Simulation summary

DFT (LDA) run on Pca2₁ HfO2 with 6.25% Sc on cation sites, compensated by vacancies on 1.56% of O sites, coherent with the (001) plane of the polar phase at 0% biaxial strain, in its own most stable orientation, one SQS supercell (Hf30Sc2O63) (remark: not checked against measurements) finished: ΔE relative to the polar Pca2_1 film = 0.0 meV per formula unit
r2SCAN+rVV10 run on isolated Ni adatom on monolayer WSe2 under 3% biaxial tensile strain (remark: this method missed its lab check on metal adatoms; one such structure, met by chance) finished: adsorption energy from the free atom, once it has entered or rearranged the surface = -3.155 eV
DFT-PBEsol run on Ca diffusion in bulk fcc Rh (remark: the same calculation in r2SCAN missed its lab check) finished: relative energy of substitutional Ca, referenced to the most stable Ca state there = 0.00 eV, E(Ca_Rh + V_Rh pair) − E(most stable Ca state there) = 1.56 eV
TASK on r2SCAN geometries run on GaP (F-43m) with S on 3.12% of the P sites (7.7×10²⁰ cm⁻³), periodic array of neutral dopants, at the undoped r2SCAN lattice, no spin-orbit coupling (remark: the same calculation in HSE06 missed its lab check) finished: Drude effective mass of the dopant-free host with as many conduction electrons, modelled with rigid bands = 0.402 m₀, unscreened Drude plasma frequency of the pure host with equivalent rigid-band electron doping = 1.63 eV
DFT-HSE06 run on nitrogen adatom on a single layer of MoSi2N4 in vacuum, with no substrate (remark: such sites, shapes and spins missed their lab check) finished: N_↑ − N_↓ (q = +1) = 2 μB, N_↑ − N_↓ (q = 0) = 1 μB, N_↑ − N_↓ (q = -1) = 2 μB
r2SCAN+rVV10 run on a-SiO2 slab with a surface OH concentration of 4.1 per nm², reaction O-H* + O-Ta(OEt)4* → (O)2Ta(OEt)3* + EtOH (later ligand exchange; following O-H* + Ta(OEt)5 → O-Ta(OEt)4* + EtOH; the grafted Ta is bonded to one O and one OH of the surface), 1.45 nm² surface cell (remark: one patch of a glass that a learned potential made) finished: highest occupied orbital energy E_HOMO of the reacted slab (vacuum level at zero, any gaseous product desorbed) = -6.82 eV, E_LUMO − E_vac of the slab after reaction, with any gaseous byproduct removed = -1.49 eV, change in outward dipole moment per cell from the pre-reaction to the post-reaction surface (any gaseous product removed) = 0.13 e Å
binary-encounter-Bethe (BEB) theory on G0W0 levels//ωB97X-D3(BJ) run on gaseous AlH2, name: aluminium dihydride (remark: not checked against measurements) finished: electron-impact total ionization cross section (TICS) at 70 eV = 4.64 Å², electron-impact total ionization cross section (TICS) at 100 eV = 4.12 Å², electron-impact total ionization cross section (TICS) at 200 eV = 2.88 Å², electron-impact total ionization cross section (TICS) at 500 eV = 1.53 Å², electron-impact total ionization cross section (TICS) at 1000 eV = 0.893 Å²
DFT-r2SCAN run on polar orthorhombic (Pca21) ZrO2 with Y on 6.25% of the cation sites and H on 3.12% of the anion sites, stress-free, one quasi-random Zr30Y2O62H2 cell, uniform polarization reversal through the tetragonal structure (remark: not checked against measurements) finished: ferroelectric switching barrier = 40.2 meV per formula unit, total energy change on polarization reversal with the dopant configuration frozen = 16.9 meV per formula unit, spontaneous polarization Ps (half the switched charge along c) = 47.3 μC/cm2
LC-ωPBE-D3(BJ)/SMD//B3LYP-D4 run on aqueous cleavage of the Si-N bond of Si(OSi(OH)3)(OH)2-NHSiH3 (a cluster model of nitride with silica on it) by HF with HCl, reactants plus 3 explicit H2O, preformed etchant complex conc. 1 M, associative mechanism (remark: this method missed its lab check) finished: ΔG of the reactant complex vs. separated reactants (25 °C) = 0.1 kJ mol⁻¹, G(TS1) − G(separated reactants) for Si–F bond formation with H transfer at 25 °C = 17.2 kJ mol⁻¹, G_rel of the intermediate (adduct, 25 °C, separated reactants as reference) = -29.3 kJ mol⁻¹, Gibbs free energy of TS2 (Si–N bond cleavage) relative to the separated reactants at 25 °C = -1.9 kJ mol⁻¹, ΔGPC relative to isolated reactants (T = 25 °C) = -66.4 kJ mol⁻¹
RPBE//rev-vdW-DF2 run on MoOCl4(ads) → MoCl4(ads) + O(ads) on tetragonal MoSi2(110) (Mo/Si termination) (remark: it probably has a faster way to split) finished: intrinsic activation energy of the surface step, from the adsorbed reactant = 0.80 eV, transition-state energy referenced to the vapor-phase reactant = -2.24 eV
LC-ωPBE-D3(BJ)/SMD//B3LYP-D4 run on Ge–Ge bond cleavage in GeH(GeH3)2-GeH3 (Ge cluster model) by H2O, assisted by NH3, in aqueous solution, 3 more waters included explicitly, 1 mol dm⁻³ etchant, proceeds directly with no adduct (remark: this method missed its lab check; no saddle was found, so a constrained structure stands in for it) finished: TS1 Gibbs energy minus the sum of the isolated reactant Gibbs energies (Ge-O formation, Ge-Ge scission, T = 25 °C) = 138.5 kJ mol⁻¹
DFT-HSE06 run on 4H-SiC in P63mc, P on C's site next to vanadium (V, which isn't a vacancy) on Si's site, 4H polytype, charge +1, spin 1/2, on the quasi-cubic site of C and the quasi-cubic site of Si, about Cs symmetry finished: N↑ − N↓ summed over all C atoms = -0.02 electrons, N↑ − N↓ summed over all P atoms = -0.01 electrons, N↑ − N↓ summed over all Si atoms = 0.05 electrons, N↑ − N↓ summed over all V atoms = 0.98 electrons
RPBE on r2SCAN geometries run on cubic RuTi in Pm-3m, vacancy-assisted Na migration, replacing titanium, with a titanium-site vacancy as its partner (remark: the same calculation in r2SCAN missed its lab check; may not be converged with the cell's size; an upper bound) finished: activation energy of diffusion at a fixed vacancy concentration = 2.71 eV
DFT-r2SCAN run on cubic perovskite strontium titanium oxide, substitutional Ce impurity at the Ti site (remark: this charge state isn't settled) finished: Bader charge of the Ce atom in charge state +2 = 2.29 e
PBEsol on rescaled r2SCAN geometries run on hexagonal ruthenium metal (Ru) in P63/mmc, (0001) cleavage through a layer of substitutional Co on Ru sites, Co areal density 15.79 nm⁻², i.e. 1 per 2D primitive cell, uncharged cell, interlayer spacing 2.13 Å at the cut (remark: the same calculation in r2SCAN missed its lab check) finished: segregation energy per Co atom from the bulk to the relaxed fracture surface (negative for an embrittler) = -0.21 eV, relative change in relaxed cleavage energy compared with the pristine crystal = -8.9 %
rev-vdW-DF2 run on clean Pt(111), ordered monolayer of the carboxylic acid C12H22O2 (R-COOH → RCOO* + ½ H2, R = undec-10-enyl), 3.75 molecules/nm², 1 per cell finished: no. of gauche bonds in tails = 0 per cell, mean count of surface attachment bonds = 2 per molecule, mean molecule–substrate oxygen–platinum bond distance = 2.12 Å
r2SCAN+rVV10 run on HfO2(-111) (monoclinic, hydroxylated, terminal OH 2.3/nm², bridging OH 2.3/nm²), band of the Hf-O stretch of OH bonded to Hf (one mode per cell) at the reacting site after the step O-H* + RuCp2 → O-Ru(C5H5)* + CpH, 1.3 nm² supercell (remark: such values missed their lab check in r2SCAN+rVV10; the product may have lower forms; less sure, as it couples to atoms that were held) finished: harmonic vibrational frequency = 554 cm⁻¹
DFT-r2SCAN run on cassiterite (stannic oxide), Sn vacancy, total spin moment of 2 μB in the -2 charge state and 1 μB in the -3 charge state (remark: one charge is never the lowest (negative U); the carrier moves to other atoms on the way, and a lower barrier may exist; such barriers missed their lab check, and real ones can be far lower) finished: hole capture barrier Eb (classical, CCD, initial charge state q = -3) = 0.60 eV, Marcus-theory energy barrier to hole capture, initial charge -3 = 0.20 eV
RPBE run on orthorhombic Lu2Ni2Al in Immm finished: lattice parameter along the a axis = 4.1549 Å, unit-cell edge length b = 5.3778 Å, cell length c = 8.2783 Å
r2SCAN+rVV10 run on (2×1)-reconstructed Si(100) surface with one NH2/H pair on every dimer and all NH2 on the same side of the row, etch step (*Si)2(*SiH)Si(NH2) + HF(g) + H2O(g) → (*Si)2SiF(NH2) + *SiH2 + H2O(g) (HF breaking the Si-Si dimer bond, with H2O as the proton's relay), 1.18 nm² supercell (remark: this method missed its lab check on barriers) finished: activation barrier relative to the adsorbed reactants = 2.05 eV
DFT-r2SCAN run on tetragonal pentatungsten trisilicide (W5Si3) in I4/mcm, W5Si3-type phase, under pure shear stress on (110) along [001] finished: W-Si bond length (most elongated bond of this type) under a shear strain of 0% = 2.583 Å, W-Si bond length (most elongated bond of this type) under a shear strain of 1.4% = 2.597 Å, W-Si bond length (most elongated bond of this type) under a shear strain of 3.5% = 2.620 Å, W-Si bond length (most elongated bond of this type) under a shear strain of 7% = 2.665 Å, W-Si bond length (most elongated bond of this type) under a shear strain of 10.5% = 2.721 Å, W-Si bond length (most elongated bond of this type) under a shear strain of 14% = 2.788 Å
DFT-r2SCAN run on orthorhombic dimolybdenum carbide (Mo2C) in Pbcn, Sb solute, Δμi ≤ 0 and vacancy E_f ≥ 0 as the only bounds on the rich limits, no limits from other compounds (remark: not checked against measurements) finished: activation energy for interstitial diffusion at equilibrium under Mo-rich conditions, referenced to the most stable site = 4.34 eV, activation energy for interstitial diffusion at equilibrium under C-rich conditions, referenced to the most stable site = 4.59 eV
r2SCAN+rVV10//rev-vdW-DF2 run on decomposition of adsorbed SiH3N(CH3)2 to adsorbed SiH2N(CH3)2 and adsorbed H on silicon-terminated C54 TiSi2(111) with 5.9 preadsorbed iodine atoms per square nanometer, 1.36 nm² surface supercell (remark: the same calculation in rev-vdW-DF2 missed its lab check on clean surfaces' barriers; the layer has a lower arrangement that the search missed; the saddle has no imaginary mode on a rigid slab; the surface itself rearranges; any barrier to entering the layer is left out) finished: transition-state energy referenced to the vapor-phase reactant = 0.31 eV
r2SCAN with HSE06 band edges run on luzonite Ga3AlAs4 in P-43m, substitutional Sr impurity at the Al site, alloy with ordered site occupancies, growth conditions best suited to forming the defect, μ_Sr − μ_Sr(elemental) = -2.57 eV, μ_Al − μ_Al(elemental) = -1.14 eV (remark: a lower state may be missing; not converged with the cell's size; not checked against measurements) finished: ΔEf(q = 0) with the Fermi energy at the VBM = 3.17 eV, ΔEf(q = -1) with the Fermi energy at the VBM = 3.65 eV, ΔHf (EF = E_VBM + Eg/2) = 2.81 eV